Computed values

crystal, space group, system, method, remark, result
orthorhombic CuSi₂P₃, #44, external pressure of 9 GPa, PBE0, -, computed band gap 0.8 eV
trigonal Ru₃PtNi₂, #156, -, PET-OMat-S (machine-learned potential), -, mean atomic volume 13 Å³ per atom
rhombohedral Ta₂CuAl₃, #166, -, DFT (PBEsol), -, Voigt–Reuss–Hill shear modulus 128.6 GPa; VRH Young's modulus 309.0 GPa; elastic stiffness coefficient c11 333.7 GPa; elastic stiffness coefficient c12 77.96 GPa; elastic stiffness coefficient c13 89.80 GPa; elastic stiffness coefficient c33 373.3 GPa
rhombohedral Pb₃Si₄, #166, -, PET-MAD-S 1.6 (machine-learned potential), -, mean atomic volume 29 Å³ per atom
AgGa2SbTe2, I-4m2, on the lattice of AgGa2AsTe2, SevenNet-0 (machine-learned potential), -, softest optical mode frequency at q = 0 (negative if unstable) 19.37 cm-1
monoclinic Hf₃Ti₆CN₂, #12, -, DFT (PBEsol), -, formation enthalpy -0.9 eV/atom
trigonal RbHgScF₆, #149, -, DFT (PBEsol), -, bulk modulus B0 26 GPa
TlScF6, R-3, at 15 GPa, DFT (PBEsol), -, mean atomic volume 12 Å³ per atom
monoclinic In₄S₄TeSe, #12, -, HSE06 hybrid DFT, -, softest optical mode frequency at q = 0 (negative if unstable) -87.39 cm-1
Rh2CuGa, Fm-3m, -, HSE06 hybrid DFT, -, computed band gap 0.0 eV
cubic Pt₆Al₂B, #225, at the lattice parameters of Rh₆Al₂B, TM, -, average DOS within approximately ±0.2 eV of the Fermi level 0.412 states/eV per atom
rhombohedral SrCaO₂, #166, -, r2SCANh, -, computed lowest direct band-gap energy E_dir 4.956 eV
cubic CaHfIrAl, #216, -, BEEF-vdW, -, median ħω of optical transitions 2.429 eV; VRH Poisson's ratio 0.311; longitudinal wave velocity of the polycrystalline aggregate 4.376 km s⁻¹; aggregate shear-wave velocity VS 2.294 km s⁻¹; Debye temperature from elastic constants 290.4 K
trigonal Ti₂CuAl₉, #164, -, HSE06 hybrid DFT, without LO-TO splitting, highest Γ-point phonon frequency 381 cm-1
TiCu2Al, Fm-3m, -1.6% biaxial strain in the (001) plane, DFT-LDA, without LO-TO splitting, highest Γ-point phonon frequency 311 cm-1
cubic LiCo₂Si, #225, -, MACE-MPA-0 (machine-learned potential), without LO-TO splitting, highest Γ-point phonon frequency 467 cm-1
rhombohedral BaLa₂SnO₆, #146, at the lattice parameters of SrLa₂SnO₆, r2SCAN+rVV10, -, computed band gap 4.1 eV
SrGe5Te6, C2/m, -, SCAN+rVV10, -, computed lowest direct band-gap energy E_dir 0.792 eV
trigonal KTlO₂, #164, -, SevenNet-0 (machine-learned potential), without LO-TO splitting, highest Γ-point phonon frequency 377 cm-1
monoclinic InSbF₆, #12, -, HSE06 hybrid DFT, -, computed band gap 4.2 eV
Ni3SnN, Pm-3m, +3% biaxial strain in the (111) plane, vdW-DF3-opt2, -, mean atomic volume 12 Å³ per atom
trigonal MoPt₂Au₂, #164, "+2% strain along [11̄00], no Poisson relaxation", MACE-MPA-0 (machine-learned potential), -, energy relative to the unstrained structure 5.186 meV atom⁻¹; applied uniaxial stress (σ > 0 for tension) 4.825 GPa
tetragonal HfNi₂Si₂, #139, +2% axial strain in the [001] direction, r2SCAN meta-GGA, -, lattice parameter along the a axis 3.696 Å; length of lattice vector c 9.813 Å; mass density 8.723 g/cc; mean nearest-neighbour distance 2.377 Å; shortest bond length from Hf to its first coordination sphere 2.859 Å; d_max from Hf to its first coordination shell 3.071 Å
trigonal RbLiPtF₆, #149, -, r2SCAN meta-GGA, -, softest optical mode frequency at q = 0 (negative if unstable) 62.05 cm-1